At the r²SCAN level, Ta₅Ga₃ (I4/mcm) shows a mass per unit volume of 13.94 g/cm3, an E_compound − E_competing phases of 14 meV atom⁻¹, an E_coh per atom of 6.37 eV per atom and a DOS at the Fermi level of 0.54 per eV per atom. According to r²SCAN, ZnBe3O4 (P63mc) has a formation energy of -2.57 eV per atom.